Simulation summary

According to DFT (PBEsol), intermetallic Co6Fe4NiPt [Fmm2, orthorhombic] has a mean distance from Pt to its 12 nearest neighbours of 2.547 Å.
At the DFT (PBEsol) level, Fe3Co3Pd2PtNi3 [Pm] shows a mean distance from Pt to its 12 nearest neighbours of 2.613 Å and a mean distance from Pd to its 12 nearest neighbours of 2.585 Å.